Computed values

| Compound | Symmetry | System | Functional | Remark | Result |
|---|---|---|---|---|---|
| NaLi2CrO4 | I-42m, no. 121 | Ca(Na), 1-in-4 replacement | r2SCAN+rVV10 | - | net spin moment of the cell 5 μB; largest spin moment on one atom 1.190 μB |
| MgLaCuGa2 | I-4m2, no. 119 | Au(Mg), 1-in-5 replacement | HSE06 | - | density of states within about 0.4 eV of the Fermi level 0.381 states/eV per atom |
| ZrNb2VN4 | Imm2, no. 44 | (100)-oriented surface, film thickness 4.5 Å | PBEsol+DMFT | - | largest lasting moment of a d shell in the paramagnet 0.965 μB; largest instantaneous moment of a d shell 1.908 μB; mass enhancement of the quasiparticles 1.276 |
| W3MoS6Se2 | P-6m2, no. 187 | neutral V(W) (next to 3 S and 3 Se), 36-atom cell, chemical potentials of the pure elements | LDA | doubtful: it includes the strain energy of another functional's geometry | formation energy 5.39 eV |
| Pd5NiGeSi2 | Amm2 | (010) surface, 16.9 Å film | HSE03 | doubtful: it includes the strain energy of another functional's geometry | surface energy 1.44 J/m2 |
| TaNbN | P21/m | - | PBEsol | - | formation energy -0.98 eV/atom |
| TaPtCuZn | F-43m, no. 216 | - | r²SCAN | - | density of states within about 0.2 eV of the Fermi level 0.306 states/eV per atom; mean Fermi velocity 3.069 10⁵ m/s |
| PdTeSe | P21/m, no. 11 | (010)-oriented surface, film thickness 7.8 Å | r²SCAN | - | surface energy 0.68 J/m2 |
| HfNiAuAl | P-3m1 | Ta substituting for Hf, 1 in 8 | rVV10 | doubtful: it includes the strain energy of another functional's geometry | substitution energy 1.28 eV |
| PtSeTe | P21/m | (010) surface, 9.8 Å film | PBEsol | - | work function 4.96 eV |
| V12ZnHg3N2 | I4mm, no. 107 | - | PBEsol | - | formation energy -0.28 eV/atom |
| ScNi2Ge3 | I4/mmm, no. 139 | (001)-oriented surface, film thickness 11.9 Å | r²SCAN | - | surface energy 1.34 J/m2 |